Calculated properties

Q: What does LDA (VWN) give for monoclinic Au4Fe3Ni in P2/m (remark: doubtful: it includes the strain energy of another functional's geometry)?
A: The energy of mixing from Fe3Ni5 and Fe3Au5 in the P2/m structure is 9.117 meV/atom.